{"formula": "normal near-interface C-C bond in model 4 of the polar-face SiO2/4H-SiC stack", "case": "1.1 Å into the 4H-SiC from interface 1, the Si face, (0001), of 4H-SiC against SiO2, total charge +1, reaction: among the atoms of C-H-C, a step that breaks C-H and forms C-C and O-H", "xc": "HISS", "remark": "one path at one site in one model; the products have a lower arrangement; not checked against measurements", "energy difference between final and initial states, E_f − Ei [eV]": 0.20}